First-principles data

crystal	case	functional	remark	⁷³Ge Fermi contact hyperfine interaction [MHz]	⁷³Ge axial hyperfine parameter b (defined by A∥ = a + 2b) [MHz]
α-Ge	B–S complex (B_Ge–S_Ge), at the measured lattice, charge 0, spin 1/2, about Cs symmetry, nucleus: Ge with 4 Ge at 2.44 to 2.45 Å, 3.94 Å from the atom with the most spin, mean of 2 alike	r2SCAN on HSE06 geometries	the isotropic part lacks core polarization	-16.9	-1.30
rutile GeO2	Ni dopant on a Ge site, charge -2, spin 1, about D2h symmetry, nucleus: Ge with 6 O at 1.81 to 1.93 Å, 2.84 Å from the atom with the most spin, mean of 2 alike	DD-PBE0 on HSE06 geometries	the isotropic part lacks core polarization	2.30	-0.08